We ran DFT-LDA on TaNa3S4 (P-43m, #215) (remark: doubtful: it includes the strain energy of another functional's geometry) and found that its formation energy is -1.10 eV/atom. When CuCo4Ru (C2/m, #12) is calculated with MACE-MPA-0 (machine-learned potential), the formation energy is 0.16 eV/atom. When CuAgAs2Te2 (Pmn2_1, #31) is calculated with r2SCAN+D4, the formation energy is -0.01 eV/atom. We ran PBE+U on MnTi9O20 (C2/m, #12) and found that its formation energy is -3.30 eV/atom. When Pb3Se2Te (I4/mmm, #139) is calculated with DFT (PBEsol), the formation energy is -0.46 eV/atom. When GaAl5Sb6 (Pm) is calculated with DFT (PBEsol), the formation energy is -0.11 eV/atom. We ran DFT (PBEsol) on KAlTe2 (P3m1) and found that its formation energy is -0.44 eV/atom. When Al3P2As (Imm2, #44) is calculated with PET-MAD-S 1.6 (machine-learned potential), the formation energy is -0.69 eV/atom. We ran MACE-MPA-0 (machine-learned potential) on SnHfCaPbO6 (F-43m, #216) and found that its formation energy is -2.48 eV/atom. We ran MACE-MPA-0 (machine-learned potential) on Ta3CS2 (Amm2, #38) (remark: doubtful: it relaxed to a cell whose proportions differ from the given one's by over 8%) and found that its formation energy is -0.39 eV/atom. When Ca3CTe (Pm-3m, #221) is calculated with DFT-LDA, the formation energy is -0.70 eV/atom. We ran SevenNet-l3i5 (machine-learned potential) on NbInSr2O6 (P4/mmm, #123) and found that its formation energy is -2.48 eV/atom. When CuO (P6_3/mmc, #194) is calculated with MACE-MPA-0 (machine-learned potential), the formation energy is -0.50 eV/atom. In the lab, CuO (C2/c) shows a formation enthalpy of -0.804 eV/atom (298 K). We ran SCAN on Ti2ZrPb3O9 (Pm, #6) (remark: doubtful: it includes the strain energy of another functional's geometry) and found that its formation energy is -2.66 eV/atom. When Ni3PdGe2Si2 (Pm, #6) is calculated with DFT (PBE) (remark: doubtful: it includes the strain energy of another functional's geometry), the formation energy is -0.38 eV/atom. We ran DFT (PBE) on Al3Nb3C5 (P6_3/mmc, #194) (remark: doubtful: it includes the strain energy of another functional's geometry) and found that its formation energy is -0.33 eV/atom. We ran DFT (PBE) on NiCoIrNb (Pmmm, #47) and found that its formation energy is -0.37 eV/atom. When chalcopyrite MgSiN2 (I-42d) is calculated with revPBE, the formation energy is -1.01 eV/atom. When Al3Cu2Ag2 (I4mm, #107) is calculated with WC (remark: doubtful: it includes the strain energy of another functional's geometry), the formation energy is -0.11 eV/atom. When SnNi2Ru (Fm-3m, #225) is calculated with DFT (PBE), the formation energy is 0.09 eV/atom. We ran r2SCAN meta-GGA on Ti5Cr2N7 (C2/m) (C2/m order with 33% unlike pairs) (remark: doubtful: it includes the strain energy of another functional's geometry) and found that its formation energy is -1.60 eV/atom. When ordered W0.5Mo0.5S0.75Te1.25 (Pm, #6) is calculated with MACE-MPA-0 (machine-learned potential) (remark: doubtful: it includes the strain energy of another functional's geometry), the formation energy is -0.36 eV/atom. We ran r2SCAN meta-GGA on GaIn2As2P5 (R3m, #160) and found that its formation energy is -0.06 eV/atom. When ordered W0.75Mo0.25STe (Pm, #6) is calculated with LAK (remark: doubtful: it includes the strain energy of another functional's geometry), the formation energy is -0.33 eV/atom.